Calculations on 2H-WS2 (P63/mmc) with Cl on 6.25% of the S sites (2.3×10²¹ cm⁻³) (bulk layered crystal, periodic array of neutral dopants, at the undoped r2SCAN+rVV10 lattice, site symmetry 3m, no spin-orbit coupling) with TASK on r²SCAN+rVV10 geometries (remark: not checked against measurements; another form is close in energy, and other methods may prefer it; its carriers are neither clearly free nor bound; the conduction band edge is ill-defined) yield a shift on doping of the fourth-lowest level into which the conduction band edge splits of 0.095 eV and a spectral weight of the 4th-lowest sublevel of the split conduction band minimum of 9 %.
Calculations on a Zn atom (bonded to 4 O; 3.87 Å from the defect) at an O vacancy (charge 0; the missing O was bonded to 4 Zn; nearest metals Zn at 1.5 Å, Zn at 1.7 Å, Zn at 2.4 Å, Zn at 2.9 Å and Zn at 3.0 Å) in amorphous gallium zinc oxide with an atomic Ga:Zn ratio of 1:5 with LAK on r²SCAN geometries (remark: such values missed their lab check; a learned potential made the glass; includes a lasting rearrangement of the glass) yield a zinc-67 quadrupolar coupling C_Q of -26.9 MHz.